{"formula": "LaO₂", "sg": "C2/m, monoclinic", "case": "(010) surface, d_slab = 10.2 Å", "xc": "DFT (LDA)", "VBM depth below vacuum [eV]": 3.8}
{"formula": "Y3RhPd2In2Sn", "sg": "Cm", "case": "neutral Y-on-In antisite, 27-atom cell, from the pure elements", "xc": "DFT-HSE06", "remark": "doubtful: it includes the strain energy of another functional's geometry", "E_f [eV]": 0.5}
{"formula": "MgGa₅", "sg": "C2/m, monoclinic", "xc": "MACE-MPA-0 (machine-learned potential)", "G_VRH [GPa]": 6.33, "E_VRH [GPa]": 18.15, "Hill-averaged Poisson ratio": 0.435, "polycrystalline longitudinal elastic wave velocity v_l [km s⁻¹]": 3.157, "transverse wave speed c_T in a polycrystalline solid [km s⁻¹]": 1.074, "θ_D^el [K]": 136.7}
{"formula": "VMo₃", "sg": "Fm3̄m, cubic", "case": "(110) surface, d_slab = 6.5 Å", "xc": "DFT (LDA)", "remark": "doubtful", "electronic density of states near the Fermi level (within about 0.2 eV) [states/eV per atom]": 1.208}
{"formula": "Y₂Ag₂MgGa₂", "sg": "C2/m, monoclinic", "xc": "DFT-r2SCAN", "average distance between Ga and its 5 nearest neighbours [angstrom]": 2.692, "average distance between Mg and its 5 nearest neighbours [angstrom]": 2.853}
{"formula": "AgCu₃Al₁₂", "sg": "Fmmm, orthorhombic", "case": "Pd_Cu (next to 4 Ag and 8 Al), site fraction 1/6", "xc": "DFT-r2SCAN", "electronic density of states near the Fermi level (within about 0.4 eV) [states/eV per atom]": 0.284}
{"formula": "Mg₇YZn₅", "sg": "C2, monoclinic", "xc": "DFT (LDA)", "electronic density of states near the Fermi level (within about 0.4 eV) [states/eV per atom]": 0.334}
{"formula": "Y₃RhIn₂Al₃", "sg": "P6̄2m, hexagonal", "case": "(101̄0) surface, d_slab = 12.3 Å", "xc": "HSE12", "remark": "doubtful: it includes the strain energy of another functional's geometry", "surface energy σ [J/m2]": 1.3}
{"formula": "famatinite-type Cu₃AsSe₄", "case": "Sc_Cu (site 1 of 2), site fraction 1/12", "xc": "DFT-PBEsol", "substitution energy E_sub [eV]": -2.3}
{"formula": "Ca₃Pt₂Ga₉", "sg": "C2/m, monoclinic", "case": "Ta_Ca (16-fold site), site fraction 1/6", "xc": "vdW-DF-C09", "remark": "doubtful: it includes the strain energy of another functional's geometry", "substitution energy E_sub [eV]": 3.4}
{"formula": "Y₂Sc₃AlN₆", "sg": "C2, monoclinic", "case": "v_N⁰ (site 1 of 3), vs. pure elements, 48 atoms/cell", "xc": "mBEEF", "remark": "doubtful: it includes the strain energy of another functional's geometry", "E_f [eV]": 3.5}
{"formula": "Rb₂KTa₂NbO₉", "sg": "P3m1, trigonal", "xc": "DFT-PBEsol", "formation energy [eV/atom]": -2.6}
{"formula": "SrCoO₂Br", "sg": "Cmcm, orthorhombic", "case": "Te_Br, site fraction 1/6", "xc": "HSE03", "net magnetic moment of the simulation cell (spin only) [Bohr magnetons]": 11, "maximum spin magnetic moment on a single atom [Bohr magnetons]": 1.927}
{"formula": "BaTiPt", "sg": "P4/nmm, tetragonal", "xc": "DFT-r2SCAN", "formation energy [eV/atom]": -0.7}
{"formula": "BaAgGaGe₂", "sg": "I4̄m2, tetragonal", "case": "(100) surface, d_slab = 6.9 Å", "xc": "DFT-r2SCAN", "electronic density of states near the Fermi level (within about 0.2 eV) [states/eV per atom]": 0.383}
{"formula": "Ca₃Zn₂Si₄", "sg": "C2/m, monoclinic", "case": "(001) surface, d_slab = 16.2 Å", "xc": "DFT-HSE06", "vacuum work function [eV]": 4.2}